Simulation summary

We ran WC on Hf2Nb2Ge3 (R-3m) and found that its density of states within about 0.2 eV of the Fermi level is 0.388 states/eV per atom.
When BaAgAl6 (P4/mmm) (fixed BaAgZn6 cell) is calculated with MS2, the density of states within about 0.2 eV of the Fermi level is 0.263 states/eV per atom.
When HgAsN (P3m1) is calculated with HSE06 (remark: doubtful: it relaxed to a cell whose proportions differ from the given one's by over 8%), the density of states within about 0.2 eV of the Fermi level is 0.228 states/eV per atom and the mean Fermi velocity is 4.985 10⁵ m/s.
We ran r2SCAN+SOC on Ag6HgGa (P4/mmm) and found that its density of states within about 0.2 eV of the Fermi level is 0.307 states/eV per atom.
When SrCo2O3 (Cmmm) is calculated with PBEsol, the density of states within about 0.2 eV of the Fermi level is 0.885 states/eV per atom and the spin polarisation near the Fermi level is -71.74 %.
We ran r2SCAN+SOC on antiperovskite Sc3InN and found that its density of states within about 0.2 eV of the Fermi level is 0.474 states/eV per atom.
When TaNiSi3 (P2/m) is calculated with PBEsol, the density of states within about 0.2 eV of the Fermi level is 0.459 states/eV per atom.
When HfV2N (P4/nmm) is calculated with PBEsol, the density of states within about 0.2 eV of the Fermi level is 0.809 states/eV per atom.
We ran r²SCAN on Ni2Ag2In5Bi (P3m1) (-3% biaxial strain in the (0001) plane) (remark: doubtful) and found that its density of states within about 0.2 eV of the Fermi level is 0.450 states/eV per atom and its energy relative to the unstrained cell is 13.14 meV/atom.
When CaRh3Si2 (P6/mmm) is calculated with MS1, the density of states within about 0.2 eV of the Fermi level is 0.293 states/eV per atom.
When ZrGaZn2 (I4/mmm) is calculated with r²SCAN, the density of states within about 0.2 eV of the Fermi level is 0.528 states/eV per atom and the mean Fermi velocity is 5.881 10⁵ m/s.
When molybdenum mononitride (MoN) (P6_3/mmc) (under +4.5% shear between [0001] and [11-20]) is calculated with r²SCAN, the density of states within about 0.2 eV of the Fermi level is 0.368 states/eV per atom, the energy relative to the unstrained cell is 14.61 meV/atom and the shear stress is 10.37 GPa.
When CuNiAl (P3m1) is calculated with MS-B86bl, the density of states within about 0.2 eV of the Fermi level is 0.690 states/eV per atom.
We ran HSE06 on nickel trialuminide (NiAl3) (Pmmm) (under biaxial strain of -2.4% in the (010) plane, other dimensions fixed) and found that its density of states within about 0.2 eV of the Fermi level is 0.291 states/eV per atom and its mean Fermi velocity is 9.844 10⁵ m/s.
When NiCu2In3 (P3m1) is calculated with v2-sregTM, the density of states within about 0.2 eV of the Fermi level is 0.342 states/eV per atom.
When LaLiCu2Ni2 (P-3m1) is calculated with PBEsol, the density of states within about 0.2 eV of the Fermi level is 0.522 states/eV per atom.